Q: What does HISS give for the Pt-Ni-Cu compound Pt$_3$Ni$_4$Cu (I4/mmm, No. 139) (5 GPa)?
A: The computed energy band gap is 0.00 eV.

Q: What does PBEsol give for Y$_2$Si$_2$S$_7$ (C2/m, No. 12) (remark: without LO-TO splitting)?
A: The ω$_{max}$(Γ) is 527 cm^-1.

Q: What does LDA give for the Li-Au compound Li$_3$Au$_8$ (C2/m, No. 12) (lattice fixed to that of Pd$_3$Au$_8$)?
A: The computed energy band gap is 0.00 eV.

Q: What does MS1 give for TaCrNb$_2$C$_4$ (tantalum chromium niobium carbide) (C2/m, No. 12)?
A: The total magnetic moment per atom is 0.23 μB/atom.

Task: estimate the OFR2 result for Ru$_2$B$_3$ (ruthenium boride) (P6$_3$/mmc, No. 194) (+1% (11$\bar{2}$0) biaxial strain).
Answer: near-Fermi-level density of states (DOS, window half-width ≈ 0.2 eV) 0.209 states/eV per atom, strain-induced change in total energy 3.803 meV atom⁻¹ and average in-plane stress (σ$_{xx}$ + σ$_{yy}$)/2 (tensile > 0) 6.643 GPa

Task: estimate the PET-OMAD-S (machine-learned potential) result for VTa8 (I4/mmm).
Answer: mean atomic volume 17.2 Å³/atom

Task: estimate the PBEsol result for BaSe$_2$Mo$_2$O$_{11}$ (Cmc2$_1$, No. 36) (+1.5% (010) biaxial strain).
Answer: CBM effective mass 2.11 m₀

Q: What does BEEF-vdW give for InSb (Cmcm) (at 4 GPa)?
A: The reflectance R at λ = 589 nm is 75.46 %, the index of refraction at 589 nm is 3.188, the optical constant k at λ = 589 nm is 5.867, the index of refraction at 193 nm is 0.588 and the optical constant k at λ = 193 nm is 2.207.
In experiments on InSb (phase not stated) at ambient pressure, the refractive index is 4 (at the band-gap energy).

Task: estimate the HSE06 result for BaSrZr$_2$As$_4$O$_{16}$ (C2/m, No. 12) (shear strain of +3.6% between the [010] and [001] directions).
Answer: computed energy band gap 5.51 eV

Task: estimate the HSE06 result for Ba$_2$TeSe$_2$ (I4/mmm, No. 139).
Answer: mean atomic volume 34.7 Å³/atom

Q: What does r2SCAN give for the Zn-Cu compound Zn$_4$Cu$_3$ (I4/mmm, No. 139) (+3% uniaxial deformation along [110])?
A: The near-Fermi-level density of states (DOS, window half-width ≈ 0.2 eV) is 0.219 states/eV per atom and the stress along the uniaxial loading direction (positive for tension) is 4.357 GPa.

Task: estimate the PET-OMat-S (machine-learned potential) result for B$_4$P$_2$AsSb (P3m1, No. 156).
Answer: lowest optical phonon frequency at Γ (imaginary shown as negative) 96.19 cm^-1